PBEsol on HSE06 geometries run on α-quartz SiO2, (Al_Si–Ga_Si) defect complex, charge -1, spin 1/2, about C1 symmetry, nucleus: O with 1 Al at 1.82 Å and 1 Ga at 1.90 Å, with the most spin finished: ¹⁷O hyperfine coupling (Axx + Ayy + Azz)/3 = -24.4 MHz, A_dip(¹⁷O) (A∥ = A_iso + 2A_dip) = -106 MHz, ¹⁷O quadrupole coupling constant = -11.1 MHz, Voronoi spin population of the atom = 0.729 electrons
HSE06 run on ferroelectric orthorhombic HfO2, (Al_Hf–Ti_Hf) defect complex, most stable geometry for each charge state (remark: the pair may not be bound; the supercell may bias an open shell's anisotropy; not checked against measurements) finished: formation enthalpy change ΔHf of the defect (q = -2, EF = E_VBM) at -1.5% hydrostatic volumetric strain = -16 meV, formation enthalpy change ΔHf of the defect (q = -2, EF = E_VBM) at +1.5% hydrostatic volumetric strain = -3 meV, E_form(ε_biax = +2%) − E_form(ε_biax = 0), (001) plane, q = -2, EF = EV = -142 meV, change in defect formation energy at -1% strain under uniaxial stress along [100], charge state -2, Fermi level at the VBM = 8 meV, change in defect formation energy at +1% strain under uniaxial stress along [100], charge state -2, Fermi level at the VBM = -33 meV
r²SCAN with semicore states run on amorphous InZnO_x (In/Zn = 1/1), O atom (bonded to 2 In and 2 Zn at 1.97 to 2.27 Å), pristine structure from quench run 5 (remark: such values missed their lab check; a learned potential made the glass) finished: ¹⁷O QCC (C_Q) = 2.29 MHz
r²SCAN ΔSCF run on alpha-Al2O3 in R-3c, interstitial Fe, charge +2, atom: O with 4 Al at 1.89 to 2.06 Å and 1 Fe at 1.95 Å, 2.0 Å from the defect (remark: such values missed their lab check; the ground state's spin is unsure) finished: ΔEB(O 1s) relative to the perfect crystal = 1.28 eV, initial-state contribution to the O 1s core-level shift relative to the perfect crystal = 1.65 eV, final-state contribution to the O 1s core-level shift relative to the perfect crystal = -0.37 eV
rev-vdW-DF2 run on a single Os adatom on bare GaN(10-10) (remark: the same calculation in r2SCAN+rVV10 missed its lab check on barriers; the adatom is metastable, as it's lower once it enters or rearranges the surface; it may sink or react before it hops; assumes that the spin changes freely along the path; functionals disagree on its spin) finished: adatom migration barrier for hopping in the most favourable direction = 0.685 eV, adatom migration barrier for hopping in the second most favorable direction = 2.113 eV
RPBE//rev-vdW-DF2 run on the reaction H2* → 2 H* on Ir(211) precovered with 2.2 (EtCp) per nm², 1.82 nm² cell (remark: the saddle is mainly another motion than the bond's breaking; the clean surface's cell may differ in width; the clean surface's value is doubtful) finished: transition-state energy relative to that on the clean surface, both referenced to the gas phase = 0.02 eV
rev-vdW-DF2 run on Si(100)-(2×1):H with one H bonded to each Si of every dimer, band of the C-H stretch of CH bonded to two C (2 modes per cell) at the reacting site after the step Si-H* + Ir(acac)3 → Si-Ir(acac)2* + Hacac, A_cell = 1.2 nm² (remark: the product may have lower forms) finished: avg. bond length (stretching bonds) = 1.092 Å
r²SCAN+rVV10 run on CO adsorption on fluorinated monoclinic ZrO2(001), bridging F coverage 7.5 nm⁻², intact molecule, surface coverage 0.93 nm^-2 finished: surface distortion energy = 0.07 eV, adsorbate distortion energy = 0.00 eV, adsorbate-surface interaction energy relative to the deformed fragments = -0.64 eV, dispersion component of the adsorption energy from the nonlocal correlation functional = -0.13 eV, zero-point vibrational energy difference upon adsorption = 0.05 eV, highest-frequency harmonic mode of the adsorbate = 2242 cm⁻¹
PBEsol run on amorphous InGaZnO4 with 6.9 OH per nm², band of the Ga-O stretch of OH bonded to Ga (one mode per cell) at the reacting site after the step O-MoO2Cl* + H2O → O-MoO2(OH)* + HCl (earlier: MoO2Cl2 binds at O-H and loses Cl as HCl), 1.2 nm² cell (remark: one small patch, and a learned potential made the glass; the product may have lower forms) finished: avg. bond length (stretching bonds) = 1.889 Å
DD-PBE0 on HSE06 geometries run on bixbyite In2O3 in Ia-3, Cd on In's site, charge 0, spin 1/2, on the In site with 6 O at a mean 2.19 Å, about C2 symmetry, nucleus: In with 6 O at 2.13 to 2.24 Å, 2.24 Å from the atom with the most spin, mean of 2 alike (remark: the sign means little, as η is near 1) finished: quadrupolar coupling constant CQ of ¹¹⁵In = 98.9 MHz
PBEsol on HSE06 geometries run on ordered Hf0.5Zr0.5O2 in Pc, monoclinic, (C_O–Sr_Hf) defect complex, polar orthorhombic phase, Hf and Zr in alternate (001) planes, charge -1, spin 1/2, on the O site with 2 Hf and 1 Zr at a mean 2.11 Å, about C1 symmetry, nucleus: Zr with 7 O at 2.05 to 2.30 Å, 3.55 Å from the atom with the most spin (remark: the isotropic part is numerically unsure by about 3 MHz; the isotropic part lacks core polarization) finished: a_iso(⁹¹Zr) = -4.78 MHz
LDA + Landauer transport run on Mn solute at the bcc Mo Σ3 (110) twist boundary, substituted for Mo, areal solute concentration 4.75 atoms/nm² (remark: the same calculation in r2SCAN missed its lab check on pure metals' clean boundaries; the functionals differ widely on the added resistance; what a magnetic solute adds depends strongly on the functional; may not be converged) finished: excess specific resistance relative to the clean boundary = 0.078 fΩ m², specific resistance = 0.806 fΩ m², average reflection probability R = 49.4 %, areal Landauer conductance = 0.6135 ×10¹⁵ S/m²
rev-vdW-DF2 run on the reaction cyclo[C(CHCO)CHCHCHCH]* → cyclo[C(CH)CHCHCHCH]* + CO* on Rh(100) (remark: not checked against measurements) finished: reaction energy for separately adsorbed reactants and products = -0.50 eV